DFT results

Compound & Space group & Theory & Plasma energy ħω_p [eV] & Root-mean-square Fermi velocity [×10⁵ m/s] & Interconnect figure of merit ρλ [×10⁻¹⁶ Ω m²] & Lowest Drude plasma frequency [eV] & Highest plasma frequency ω$_{p}$ in any direction [eV] & Product of bulk resistivity and mean free path (ρ$_{0λ}$) along the optimal axis [×10⁻¹⁶ Ω m²] \\
\hline
ScTa$_{5}$Ru$_{6}$ & Cmmm & r2SCAN & 4.45 & 3.87 & 10.9 & 3.96 & 4.72 & 9.63 \\